## CoPtZnAl [F-43m]
DFT-r2SCAN results
mean Bader charge on cobalt atoms: -0.30 e
mean Bader charge on platinum atoms: -2.17 e
mean Bader charge on zinc atoms: 0.44 e
mean Bader charge on aluminum atoms: 2.03 e

## LaY3Pd12 [P4/mmm, No. 123]
DFT-r2SCAN results
mean Bader charge on lanthanum atoms: 1.46 e
mean Bader charge on yttrium atoms: 1.74 e
mean Bader charge on palladium atoms: -0.56 e

## Cr2NiPd6 [Fmmm, No. 69]
DFT-r2SCAN results
mean Bader charge on chromium atoms: 0.96 e
mean Bader charge on nickel atoms: 0.15 e
mean Bader charge on palladium atoms: -0.35 e

## Co2Sn3Se3 [R-3]
DFT-r2SCAN results
mean Bader charge on cobalt atoms: -0.01 e
mean Bader charge on tin atoms: 0.68 e
mean Bader charge on selenium atoms: -0.67 e

## Ni2Rh [Immm]
DFT-r2SCAN results
mean Bader charge on nickel atoms: 0.13 e
mean Bader charge on rhodium atoms: -0.25 e

## Nb2V4Zn3N3 [C2/c, No. 15]
DFT-r2SCAN results
mean Bader charge on niobium atoms: 1.12 e
mean Bader charge on vanadium atoms: 1.15 e
mean Bader charge on zinc atoms: -0.57 e
mean Bader charge on nitrogen atoms: -1.71 e

## BaSnCl6 [Cc, No. 9]
r2SCAN+rVV10 results
mean Bader charge on barium atoms: 1.66 e
mean Bader charge on tin atoms: 2.13 e
mean Bader charge on chlorine atoms: -0.63 e

## Hf2AlN MAX phase
DFT-r2SCAN results
mean Bader charge on hafnium atoms: 1.43 e
mean Bader charge on aluminum atoms: -0.88 e
mean Bader charge on nitrogen atoms: -1.97 e

## Sr5Mg2Sb5F [Cmcm]
r2SCAN+rVV10 results
mean Bader charge on strontium atoms: 1.44 e
mean Bader charge on magnesium atoms: 1.51 e
mean Bader charge on antimony atoms: -1.86 e
mean Bader charge on fluorine atoms: -0.90 e

## V3CoRh6 [P21/m, No. 11]
DFT-r2SCAN results
mean Bader charge on vanadium atoms: 1.17 e
mean Bader charge on cobalt atoms: 0.21 e
mean Bader charge on rhodium atoms: -0.62 e

## Y2ScCu6 [P6/mmm]
DFT-r2SCAN results
mean Bader charge on yttrium atoms: 1.65 e
mean Bader charge on scandium atoms: 1.61 e
mean Bader charge on copper atoms: -0.82 e

## Sc3Zr3MnAs2 [P-62m, No. 189]
DFT-r2SCAN results
mean Bader charge on scandium atoms: 1.26 e
mean Bader charge on zirconium atoms: 0.79 e
mean Bader charge on manganese atoms: -2.15 e
mean Bader charge on arsenic atoms: -2.01 e